Computed values

- AlB (space group R-3m): DFT (LDA) density of electronic states g(E) within roughly 0.2 eV on either side of the Fermi level 0.192 states/eV per atom, avg. Fermi velocity v_F 12.94 10⁵ m/s
- NiTe (nickel(II) telluride) (space group R-3m, No. 166): HSE12s+SOC calculated band gap E_g 0.00 eV
- WTiCN (space group R3m), at 7.5 GPa: optB88-vdW calculated band gap E_g 0.00 eV
- Au2AgCoIn2 (space group C2, No. 5): DFT (r2SCAN) (remark: not the ground state) density of electronic states g(E) within roughly 0.2 eV on either side of the Fermi level 0.296 states/eV per atom, DOS spin polarization near E_F -18.69 %, largest atomic spin magnetic moment 2.040 Bohr magnetons